Calculated properties

| Formula | System | Theory | Remark | Result |
|---|---|---|---|---|
| C11b MoSi₂ with Mn substituted on Mo sites at the (114)[1-10] symmetric tilt grain boundary | 1 solute atom per 0.81 nm² | RPBE | not checked against measurements | min E_seg vs. substitutional solute in bulk MoSi₂ (E_seg < 0: segregation favored) -0.68 eV |
| Co substituting for Mo at the coincidence interface of tetragonal MoSi₂(110) with Si-terminated 3C-SiC(111) | solute at an Mo site, 1.4 Å from the interface plane, 0.71 nm² of interface per solute atom, matching 4:9 surface unit cells, rotated 0.1°, SiC at -2% and -2.3% strain | r2SCAN | not checked against measurements; an idealized interface, with no sites tried inside the SiC | solute segregation energy, referenced to a substitutional site in bulk MoSi₂ (negative values favour segregation) -1.97 eV |